Simulation summary

- initially bare tetragonal SrTiO3(001), TiO2-ended, after adsorbing 5.0 HBr per nm², 1.21 nm² cell: RPBE//r2SCAN+rVV10 (remark: a rebuilt layer, which a real surface needn't reach) E_vac(modified) − E_vac(unmodified), each relative to the potential deep in the slab 1.30 eV